Computed values

B3LYP-D4/C-PCM with 12 explicit outer waters gives [Ni(OH)4(H2O)]2- in aqueous media (square pyramidal, triplet) a ⟨r(Ni–OOH)⟩ of 2.028 Å, an average nickel–water bond length of 2.187 Å, a count of donated hydrogen bonds to outer-sphere water of 3 and a H-bond count with outer waters (solute as acceptor) of 9.